Calculated properties

When tetragonal Ti3MoC4(100) surface (I4/mmm) (slab thickness = 8.6 Å) is calculated with DFT (PBEsol), the work function φ is 4.10 eV.
We ran PET-MAD-S 1.6 (machine-learned potential) on the (10-10) surface of Sc4AgZn2Al (R-3m) (6.8 Å film) and found that its specific surface energy is 1.52 J m-2.
When the (100) surface of NbWMo2 (Immm) (7.9 Å film) is calculated with r2SCAN meta-GGA, the ⟨dNN⟩ is 2.603 Å, the slab thickness between the outermost nuclei is 6.480 Å and the minimum distance between any two atoms is 2.458 Å.
When triclinic HfZrMo2O10 (P-1) is calculated with r²SCAN+D3(BJ), the calculated E_gap is 2.50 eV.
We ran PBEsol+D3 on tetragonal Be2SeTe(110) surface (I-42d) (slab thickness = 7.6 Å) and found that its electron affinity is 3.60 eV.
When rhombohedral TaMo6(11-20) surface (R-3) (slab thickness = 5.9 Å) is calculated with HSE06 hybrid DFT (remark: doubtful: it includes the strain energy of another functional's geometry), the specific surface energy is 3.57 J m-2.
We ran r²SCAN+D3(BJ) on triclinic Sc3AuO6 (P-1) and found that its CBM effective mass is 1.78 m_0.
When Sr3V2O5H2 (Immm) is calculated with r²SCAN+D3(BJ) (remark: not the ground state), the DOS near EF (about ±0.4 eV) is 0.187 states/eV per atom, the DOS spin polarization near EF is 99.43 % and the highest spin moment of any atom is 1.469 Bohr magnetons.
We ran r2SCAN meta-GGA on the (111) surface of Cs2NpBr6 (Fm-3m) (12.7 Å film) and found that its net magnetization is 0.33 μB per atom.
When Y4SiGeS2 (I-4m2) is calculated with HSE06 hybrid DFT, the DOS near EF (about ±0.2 eV) is 0.120 states/eV per atom.
When the neutral Va_Cd defect (site 1 of 2) in monoclinic Cd2Zn3S5 (Cm) (30-atom supercell) is calculated with r²SCAN+D4 (remark: doubtful: the moment doesn't fit the electron count, so bands are partly filled on this k-mesh), the calculated width of the largest electronic gap close to EF is 2.058 eV and the calculated energy separation between the highest filled and lowest empty states is 0.000 eV.
When the Li_Cu defect in orthorhombic Rh3CuAl4 (Pmmm) (sublattice concentration 1/4) is calculated with HISS, the DOS near EF (about ±0.4 eV) is 0.266 states/eV per atom.
When tetragonal TaCoCuAl(110) surface (P4mm) (slab thickness = 6.0 Å) is calculated with DFT (PBEsol), the specific surface energy is 2.14 J m-2.
We ran MACE-MPA-0 (machine-learned potential) on hexagonal Y3NiIn2Ga3(10-10) surface (P-62m) (slab thickness = 12.3 Å) and found that its specific surface energy is 0.81 J m-2.
We ran r²SCAN+D3(BJ) on a sheet of Bi2Te3 (R3m) (2 layers) and found that its cleavage energy is 0.31 J m-2.
We ran DFT (PBEsol) on Mo substituting for Mn in YMnGe (Pnma) (1 in 8) and found that its ΔE_sub is 0.49 eV.